First-principles data

* MoSeTe [P63mc], sheet, 2 layers: PET-OMat-S+D3(BJ) (machine-learned potential) cleavage energy E<sub>cl</sub> 0.62 J/m2
* trigonal ordered InSe<sub>0.5</sub>S<sub>0.5</sub> [P3m1], 2D sheet, 1 layer thick: PET-MAD-S 1.6+D3(BJ) (machine-learned potential) cleavage energy E<sub>cl</sub> 0.30 J/m2